When FeSbTe [P2₁/c] is calculated with WC, the calculated direct band gap is 0.487 eV.
When Zr₁₂Cu₃Ni [I4/mmm] is calculated with HSE12s, the atomic volume is 20.3 Å^3/atom.
We ran DFT-HSE06 on MnGeSe₃ [Cmcm] and found that its largest atomic spin magnetic moment is 4.144 Bohr magnetons.
We ran LAK on CdHgSeTe [Pmm2] (+1% biaxial strain in the (010) plane) (remark: doubtful: the gap is so narrow that the bands may be crossed or inverted) and found that its calculated direct band gap is 0.045 eV.